First-principles data

monoclinic FeC6O2N6H8 in C2/m, #12 by r2SCAN+rVV10 and HSE06 (remark: has imaginary modes) → clamped-ion dielectric permittivity ε(∞) 2.65, optical refractive index 1.63, birefringence 0.358, below-gap reflectance 0.057, αel 20.5 Å³ per formula unit, highest longitudinal-optic (LO) polar mode frequency 3343 cm-1